| Formula | Space group | Case | Functional | Result | experimental value |
|---|---|---|---|---|---|
| Ta8Pt | Fmmm | - | r2SCAN+D3(BJ) | electronic density of states near the Fermi level (within about 0.4 eV) 0.843 states/eV per atom | - |
| Ba3Sr2Sb3 | P63/mcm | Y substituting for Sr, 1 in 12 | GGA-PBEsol | electronic density of states near the Fermi level (within about 0.4 eV) 0.550 states/eV per atom | - |
| Sc4Ru3Pd | P4/mmm | - | r²SCAN | electronic density of states near the Fermi level (within about 0.4 eV) 0.534 states/eV per atom | - |
| Ni5PbAs | P4/mmm | - | rev-vdW-DF2 | electronic density of states near the Fermi level (within about 0.4 eV) 0.559 states/eV per atom | - |
| ScAl2Si | I-4m2 | neutral scandium vacancy defect, 36-atom host supercell | HSE06 | electronic density of states near the Fermi level (within about 0.4 eV) 0.299 states/eV per atom | - |
| CaFe4Sb12 | Im-3 | substitutional arsenic on the antimony site, sublattice concentration 1/24 | LDA | electronic density of states near the Fermi level (within about 0.4 eV) 0.722 states/eV per atom; spin polarization near EF -42.28 %; net μ_spin per cell 3.92 Bohr magnetons; highest spin moment of any atom 0.574 Bohr magnetons | - |
| Pd8AuSn2 | Immm | neutral palladium vacancy defect (next to 2 Au, 8 Pd and 2 Sn), 33-atom host supercell | GGA-PBEsol | electronic density of states near the Fermi level (within about 0.4 eV) 0.471 states/eV per atom | - |
| Au4In3Sn3Sb2 | Cm | neutral tin antisite on the indium site (site 3 of 3), 36-atom host supercell | HSE06 | electronic density of states near the Fermi level (within about 0.4 eV) 0.343 states/eV per atom | - |
| nine-layer rhombohedral barium ruthenate | - | substitutional silver on the ruthenium site (site 2 of 2), sublattice concentration 1/6 | r²SCAN | electronic density of states near the Fermi level (within about 0.4 eV) 0.606 states/eV per atom | - |
| NiAgAl3 | P3m1 | neutral Ag vacancy, 45-atom cell | v2-sregTM | electronic density of states near the Fermi level (within about 0.4 eV) 0.226 states/eV per atom | - |
| NbW3S7Se | Cm | substitutional chlorine on the sulfur site (site 4 of 7), sublattice concentration 1/14 | HSE12 | electronic density of states near the Fermi level (within about 0.4 eV) 0.126 states/eV per atom | - |
| VW7 | P4/mmm | neutral hydrogen at an interstitial site, 32-atom host supercell | r²SCAN | electronic density of states near the Fermi level (within about 0.4 eV) 0.376 states/eV per atom | - |
| ScSi | P21/m | - | LAK | electronic density of states near the Fermi level (within about 0.4 eV) 0.462 states/eV per atom | - |
| Hf3Zr3C4N2 | P-3m1 | neutral C-on-N antisite, 36-atom cell | HSEsol | electronic density of states near the Fermi level (within about 0.4 eV) 0.140 states/eV per atom | - |
| Sc3As2S | C2/m | - | r²SCAN | electronic density of states near the Fermi level (within about 0.4 eV) 0.317 states/eV per atom; isotropic shear modulus μ (Hill approximation) 66.83 GPa; Young's modulus (Voigt–Reuss–Hill average) 162.5 GPa; VRH Poisson's ratio 0.216; polycrystalline longitudinal sound velocity 6.418 km s⁻¹; transverse sound velocity vt of the polycrystalline aggregate 3.865 km s⁻¹ | - |
| Hf6CN2 | P-31m | neutral carbon self-interstitial, 27-atom host supercell | MVS | electronic density of states near the Fermi level (within about 0.4 eV) 0.453 states/eV per atom | - |
| Y8GaSe4S3 | R-3m | - | r²SCAN | electronic density of states near the Fermi level (within about 0.4 eV) 0.337 states/eV per atom | - |
| Sc3Sb2Te | C2/m | substitutional manganese on the antimony site, sublattice concentration 1/10 | GGA-PBEsol | electronic density of states near the Fermi level (within about 0.4 eV) 0.432 states/eV per atom | - |
| tetragonal molybdenum digermanide | - | substitutional lead on the molybdenum site, with 11.1% lead | HSE06 | electronic density of states near the Fermi level (within about 0.4 eV) 0.246 states/eV per atom | - |
| Ti2MoRu | P4/mmm | neutral Ti vacancy, 32-atom cell | GGA-PBEsol | electronic density of states near the Fermi level (within about 0.4 eV) 0.817 states/eV per atom | - |
| Co5Ga3Sn2 | P2_1/m | - | BEEF-vdW | electronic density of states near the Fermi level (within about 0.4 eV) 1.069 states/eV per atom | - |
| Nb2Mo3 | P4/mmm | neutral molybdenum vacancy defect (site 2 of 4), 40-atom host supercell | GGA-PBEsol | electronic density of states near the Fermi level (within about 0.4 eV) 0.676 states/eV per atom | - |
| Ti2TaSn | P4_2/mmc | substitutional zirconium on the titanium site, sublattice concentration 1/16 | HSE06 | electronic density of states near the Fermi level (within about 0.4 eV) 1.096 states/eV per atom | - |
| MnGaGe | P4/nmm | Al substituting for Ga, 1 in 8 | r²SCAN | electronic density of states near the Fermi level (within about 0.4 eV) 0.429 states/eV per atom; spin polarization near EF 19.58 %; net μ_spin per cell 19.83 Bohr magnetons; highest spin moment of any atom 2.832 Bohr magnetons | - |
| TiPt4Ni3Si8 | Pm | Ru substituting for Pt (site 2 of 4), 1 in 8 | GGA-PBEsol | electronic density of states near the Fermi level (within about 0.4 eV) 0.408 states/eV per atom | - |
| HfZn3Ga3 | R-3m | - | LDA | electronic density of states near the Fermi level (within about 0.4 eV) 0.295 states/eV per atom | - |
| gold | - | substitutional silver atom, with 6.25% silver | SCAN+rVV10 | electronic density of states near the Fermi level (within about 0.4 eV) 0.273 states/eV per atom | - |
| yttrium nickelate | Pnma | - | r2SCAN+rVV10 | electronic density of states near the Fermi level (within about 0.4 eV) 0.124 states/eV per atom; spin polarization near EF 98.55 %; highest spin moment of any atom 0.966 Bohr magnetons | YNiO3 (phase not stated): ordered moment 0.7 μB (for Ni, Ni4+ site, contracted octahedra, neutron diffraction) |
| AgCu7 | Cmmm | neutral Ag-on-Cu antisite (site 2 of 3), 32-atom cell | r2SCAN+SOC | electronic density of states near the Fermi level (within about 0.4 eV) 0.277 states/eV per atom | - |
| Ca2Zn3Ga4Si | C222 | substitutional mercury on the gallium site (site 2 of 3), sublattice concentration 1/12 | GGA-PBEsol | electronic density of states near the Fermi level (within about 0.4 eV) 0.269 states/eV per atom | - |
| Ti6N | P-31m | neutral titanium vacancy defect, 28-atom host supercell | HISS | electronic density of states near the Fermi level (within about 0.4 eV) 0.451 states/eV per atom | - |
| D019 WCo3 | P63/mmc | As substituting for W, 1 in 6 | r²SCAN | electronic density of states near the Fermi level (within about 0.4 eV) 0.658 states/eV per atom; spin polarization near EF -13.47 %; net μ_spin per cell 9.34 Bohr magnetons; highest spin moment of any atom 0.700 Bohr magnetons | - |